Computed values

1. free-standing (001) slab of polar orthorhombic (Pca21) Hf₀.₅Zr₀.₅O₂ with 8 cation layers, polar direction c, Hf/Zr/Hf/Zr plane sequence, per 26 Å² cell the positive face gains 1 F⁻ and the negative face has as many O replaced with F: LDA on r2SCAN+rVV10 geometries (remark: not checked against measurements) surface energy per unit area (mean of both faces, relative to the crystal and free HF and H2O at 0 K) 1.2 J m-2, formation energy relative to bulk monoclinic P21/c and gas-phase HF and H₂O at 0 K 285.5 meV per cation, energy of the uncleaved crystal above the bulk monoclinic phase (space group P21/c) 43.9 meV per cation, vacuum level of the positively polarized surface relative to the negatively polarized surface -0.78 eV
2. a free-standing (011) film of 8 cation layers cut from monoclinic (P21/c) ZrO2, at +1.5% biaxial strain, bare: PBEsol on r2SCAN+rVV10 geometries (remark: not checked against measurements) surface energy per unit area (mean of both faces, relative to the equally strained crystal) 1.4 J m-2, energy relative to the unstrained bulk monoclinic (P21/c) phase 452.9 meV per cation, bulk energy change from the unstrained monoclinic (P21/c) phase to the parent crystal at the slab's strain 16.5 meV per cation, absolute vacuum-level difference between the two surfaces 0.00 eV
3. 6-cation-layer free-standing (101̄0) slab of hexagonal wurtzite GaN (P63mc), 2×1 supercell, 3 H₂O adsorbed on each surface per 33 Å² cell: r2SCAN on r2SCAN+rVV10 geometries (remark: the same calculation in r2SCAN+rVV10 missed its lab check) surface energy per unit area (mean of both faces, relative to the crystal and free H2O at 0 K) -0.9 J m-2, adsorption energy per H₂O relative to the bare film (negative if favorable) -1.931 eV
4. a free-standing (001) film of 6 cation layers cut from polar orthorhombic (Pca21) HfO2, polar axis c, 1×2 cell, with 2 × (OH⁻ added on the positive face and H⁺ added on the negative face) per 52 Å² cell: one-shot HSE06 on r2SCAN+rVV10 orbitals and geometries (remark: not checked against measurements) surface energy per unit area (mean of both faces, relative to the crystal and free H2O at 0 K) 1.2 J m-2, excess energy over the bulk monoclinic (P21/c) polymorph and free H₂O molecules at 0 K 395.5 meV per cation, energy of the uncleaved crystal above the bulk monoclinic phase (space group P21/c) 71.9 meV per cation
5. molybdenum disilicide(101) surface (I4/mmm), outer planes as cut: Si/Si/Mo/Si at depths of 0.0/1.0/2.0/3.0 Å, axes: 3.2 × 3.2 × 7.9 Å: RPBE//rev-vdW-DF2 (remark: not checked against measurements) surface energy per unit area (at mid-range chemical potentials) 2.5 J m-2
6. a free-standing (110) film of 3 cation layers cut from rock salt (Fm-3m) AlN, bare: one-shot HSE06 on r2SCAN+rVV10 orbitals and geometries (remark: not checked against measurements; unsure, as the film's gap is nearly or fully closed in r2SCAN+rVV10) surface energy per unit area (mean of both faces) 3.9 J m-2, total energy with respect to the bulk wurtzite structure (space group P63mc) 2174.6 meV per cation
7. 8-cation-layer free-standing (100) slab of NaCl-type MgO (Fm-3m), 2×2 cell, with 1 × (O replaced by 2 Cl) on each face per 35 Å² cell: PBEsol on r2SCAN+rVV10 geometries (remark: not checked against measurements) surface energy per unit area (mean of both faces, relative to the crystal and free HCl and H2O at 0 K) 0.9 J m-2, energy relative to the bulk rock salt (Fm-3m) phase and free HCl and H2O at 0 K 119.2 meV per cation, surface reaction energy for HCl on the bare film, per O swapped for 2 Cl with H₂O eliminated (negative if downhill) -0.282 eV, absolute vacuum-level difference between the two surfaces 0.00 eV
8. unsupported (010) thin film of β-phase (C2/m) Ga₂O₃ with a thickness of 10 cation layers, 3 O removed from each face of the 69 Å² slab cell with 2 F added for each one, indexed using cell edges of 12.2, 3.0 and 5.8 Å: LDA on r2SCAN+rVV10 geometries (remark: not checked against measurements) surface energy per unit area (mean of both faces, relative to the crystal and free HF and H2O at 0 K) 0.3 J m-2, energy relative to the bulk β (C2/m) phase and free HF and H2O at 0 K 54.1 meV per cation, surface reaction energy for HF on the bare film, per O swapped for 2 F with H₂O eliminated (negative if downhill) -1.967 eV, absolute vacuum-level difference between the two surfaces 0.00 eV
9. free-standing slab model of the anatase (I41/amd) TiO₂ (101) surface containing 4 cation layers, 2×1 supercell, 5 H₂O adsorbed on each surface per 39 Å² cell: one-shot HSE06 on r2SCAN+rVV10 orbitals and geometries (remark: the same calculation in r2SCAN+rVV10 missed its lab check) surface energy per unit area (mean of both faces, relative to the crystal and free H2O at 0 K) -0.7 J m-2, adsorption energy per H₂O relative to the bare film (negative if favorable) -0.624 eV
10. Rh₂Si(100) surface (Pnma), outer planes as cut: Rh/Rh/Si/Si at depths of 0.0/0.7/1.1/1.4 Å, axes: 5.5 × 3.9 × 7.4 Å: r2SCAN+rVV10//rev-vdW-DF2 (remark: not checked against measurements) surface energy per unit area 2.7 J m-2
11. a free-standing (100) film of 5 cation layers cut from θ (C2/m) Al2O3, indexed on a 11.8 × 2.9 × 5.6 Å cell, bare: HSE06 on r2SCAN+rVV10 geometries (remark: not checked against measurements) surface energy per unit area (mean of both faces) 1.0 J m-2, energy relative to the bulk α (corundum, R-3c) phase 244.1 meV per cation, energy of the crystal that it was cut from relative to the bulk α (corundum, R-3c) phase 44.9 meV per cation, absolute vacuum-level difference between the two surfaces 2.67 eV
12. a free-standing (0001) film of 8 cation layers cut from layered hexagonal (P63/mmc) ZnO, indexed on a 3.4 × 3.4 × 4.4 Å cell, bare: r2SCAN+rVV10 (remark: not checked against measurements) surface energy per unit area (mean of both faces) 0.7 J m-2, total energy with respect to the bulk wurtzite structure (space group P63mc) 223.2 meV per cation, energy of the crystal that it was cut from relative to the bulk wurtzite (P63mc) phase 106.9 meV per cation, absolute vacuum-level difference between the two surfaces 0.01 eV
13. CuAl (C2/m), (310) surface, outer planes as cut: Cu/Cu/Al/Al at depths of 0.0/0.3/0.6/0.7 Å, axes: 12.1 × 4.1 × 6.9 Å: RPBE//rev-vdW-DF2 (remark: not checked against measurements) surface energy per unit area (at mid-range chemical potentials) 1.3 J m-2
14. NiSi (Pnma), (010) surface, axes: 5.2 × 3.4 × 5.6 Å: r2SCAN+rVV10//rev-vdW-DF2 (remark: not checked against measurements) surface energy per unit area 2.3 J m-2
15. hafnium monosilicide(111) surface (Pnma), outer planes as cut: Hf/Hf/Si/Hf at depths of 0.0/0.3/0.6/0.7 Å, axes: 6.9 × 3.8 × 5.2 Å: optB88-vdW//rev-vdW-DF2 (remark: not checked against measurements) surface energy per unit area (at mid-range chemical potentials) 2.6 J m-2
16. molybdenum (Im3̄m), (7 7 2̄) facet, unreconstructed (110) vicinal: DFT-PBEsol (remark: not checked against measurements) surface energy per unit area 3.3 J m-2
17. ruthenium aluminide (Pm3̄m), (5 5 1̄) facet, off-axis (110), non-reconstructed, step termination of second-lowest PBEsol energy at midpoint μ, min. coordination 7 at Ru, Al deficiency of 0.5 atoms/period after accounting for bulk and terraces: r2SCAN+rVV10 on rescaled PBEsol geometries (remark: not checked against measurements; run without spin, though a magnetic state lies lower) surface energy per unit area (chemical potentials midway between the pure elements' limits) 3.1 J m-2
18. cobalt disilicide(223) surface, fluorite-type, no reconstruction, stepped surface with (111) terraces ending in a full Si-Co-Si layer, edge termination ranked most stable by PBEsol at the midpoint of the chemical potential range, minimum coordination number 5 (on Si), 1 extra Si atom per period with respect to the crystal and its terraces: RPBE on rescaled PBEsol geometries (remark: not checked against measurements) surface energy per unit area (chemical potentials midway between the pure elements' limits) 1.5 J m-2